Calculated properties

crystal  system  method  remark  Ga 1s binding energy shift in the initial-state approximation, relative to the Ga mean in the pristine film [eV]  initial-state Ga 1s core-level binding energy shift relative to the same atom in the defect-free structure [eV]
amorphous InGaZnO4 (a-InGaZnO4)  Ga atom (bonded to 4 O; 3.55 Å from the defect) at an O vacancy holding one H (charge +1; as H on metal; the missing O was bonded to 2 In and 2 Zn; nearest metals In at 2.0 Å, Zn at 2.2 Å, Zn at 2.2 Å, In at 2.6 Å and Zn at 3.2 Å)  r2SCAN meta-GGA  not checked against measurements; a learned potential made the glass; without the cell's charged background, about 0.2 eV higher per unit of positive charge; with the core hole its sign may differ  0.06  0.12